- α-cristobalite SiO2(101) with 4.9 single silanols per nm², reaction O-Ta(NMe2)4* → O-TaH(NMe2)3* + MeN=CH2 (β-hydride elimination; following O-H* + Ta(NMe2)5 → O-Ta(NMe2)4* + HNMe2; the grafted Ta is bonded to one O of the surface), 1.63 nm² cell: HSE06-D3(BJ)//r2SCAN+rVV10 (remark: not checked against measurements; a lower path may exist; the saddle may be that of another motion) activation energy Ea 1.92 eV, reverse activation energy relative to the adsorbed products 0.13 eV, effective barrier with desorption included (largest climb from any state to a later one along the reaction path) 2.19 eV
- bare Si(100) surface, p(2×2) buckled-dimer reconstruction, reaction H2O → OH* + H* (dissociative adsorption), lateral cell size 1.18 nm²: rev-vdW-DF2//r2SCAN+rVV10 (remark: r2SCAN+rVV10 missed its lab check on barriers; the path was followed in a higher electronic state) activation energy Ea measured from the adsorbed state 0.26 eV, ΔE‡ relative to separated reactants -0.55 eV, reverse barrier 1.59 eV
- β-Si3N4(0001) surface with 6.0 NH2 groups and 6.0 NH groups per nm², etch step (*N)2Si(OH)2 + HF(g) → (*N)SiF(OH)2 + *NH (HF breaking the Si-N back bond; once the site has reacted with 1 H2O; the site also has a dative bond to *NH2), 1.50 nm² slab model: RPBE//r2SCAN+rVV10 (remark: r2SCAN+rVV10 missed its lab check on barriers; a higher saddle may lie on the way; a lower path may exist; includes the relief of any strain from the step before) Ea (from the adsorbed state) 1.59 eV, E(TS) − E(separated reactants) 1.05 eV
- H-terminated Ge(001)-(2×1), reaction H* + H* → H2(g) (recombinative desorption) at facing atoms of two dimer rows (Ge-H and Ge-H), lateral cell area of 2.56 nm²: HSE06-D3(BJ)//r2SCAN+rVV10 (remark: r2SCAN+rVV10 missed its lab check on barriers) forward activation energy 2.20 eV, reverse activation energy from the adsorbed products 0.54 eV